First-principles data

* monoclinic Ni<sub>2</sub>Sc<sub>2</sub>Ge (space group C2/c, monoclinic): DFT-r2SCAN surface energy γ of the lowest-energy face in its most stable termination 1.48 J m-2, Φ (lowest-energy face, lowest-energy termination) 3.88 eV
* Fe4AlSi3 (space group P4/mmm): DFT-r2SCAN surface energy γ of the lowest-energy face in its most stable termination 2.11 J m-2, Φ (lowest-energy face, lowest-energy termination) 4.70 eV
* monoclinic V<sub>6</sub>O<sub>13</sub> (space group C2/m, monoclinic): r2SCAN+rVV10 surface energy γ of the lowest-energy face in its most stable termination 0.46 J m-2, Φ (lowest-energy face, lowest-energy termination) 7.26 eV
* MAX-phase GaNb<sub>2</sub>C: DFT-r2SCAN surface energy γ of the lowest-energy face in its most stable termination 2.01 J m-2